{"compound": "B2InTi2", "space_group": "Cmmm, no. 65", "method": "r2SCAN-L", "V/N [A^3/atom]": 13}
{"compound": "P4SeTe5", "space_group": "C2/m, no. 12", "method": "PET-OMat-S (machine-learned potential)", "frequency of the lowest Γ-point optical mode (negative values denote imaginary frequencies) [cm^-1]": -128.7}
{"compound": "AlH4Na", "space_group": "Cmcm, no. 63", "system": "on the lattice of NaGaH4", "method": "GGA-PBEsol", "total (electronic + ionic) dielectric constant": 7}
{"compound": "Cu4GaHf", "space_group": "F-43m, no. 216", "method": "GGA-PBEsol", "ΔEf [eV atom⁻¹]": -0.1}
{"compound": "3R beta-CuCNS", "space_group": "R3m", "method": "AFQMC", "cohesive energy (E_coh) [eV atom⁻¹]": 4.622}
{"compound": "Si5Ge", "space_group": "P21", "method": "r²SCAN", "frequency of the highest optical mode at Γ in the computed cell [cm^-1]": 500.1, "mixing energy relative to Ge and Si in the P43212 structure [meV per atom]": 13.16}
{"compound": "C2Nb3Sn2Ti", "space_group": "P3m1, no. 156", "method": "HSE", "calculated electronic band gap [eV]": 0.0}
{"compound": "Ca2MgO4Sr", "space_group": "Cmmm, no. 65", "method": "MACE-MPA-0 (machine-learned potential)", "V/N [A^3/atom]": 14}